Simulation summary

- CsRbKIrBr₆ (F4̄3m): AM05 (remark: doubtful: the cell and its end members may not have kept one structure) ΔE_mix vs. Fm3̄m Cs₂KIrBr₆ and Fm3̄m Rb₂KIrBr₆ 0.274 meV atom⁻¹